{"formula": "adsorbed rhenium cluster of 6 atoms on clean distorted cubic TaN(100)", "case": "lowest-energy 3D or upright configuration", "xc": "PBEsol", "remark": "a soft, vacancy-free slab, unlike the real crystal", "closest Re···Re contact within the cluster [Å]": 2.44, "shortest adsorbate–N(surface) distance [Å]": 2.05, "overall charge state of the cluster from Bader charge analysis [e]": -0.61, "total Hirshfeld spin moment of the cluster [μ_B]": 0.0, "cluster–support adhesion energy, E_adh (gas-phase cluster fixed in the adsorbed geometry as reference, positive for binding) [eV]": 17.65}
{"formula": "rhenium cluster containing 4 atoms, supported on titanium(0001)", "case": "lowest-energy 3D or upright configuration", "xc": "PBEsol", "remark": "the program warned about an electronic state; the slab's magnetism may be an artefact", "closest Re···Re contact within the cluster [Å]": 2.37, "shortest adsorbate–Ti(surface) distance [Å]": 2.41, "total Hirshfeld spin moment of the cluster [μ_B]": 0.0, "cluster–support adhesion energy, E_adh (gas-phase cluster fixed in the adsorbed geometry as reference, positive for binding) [eV]": 16.54}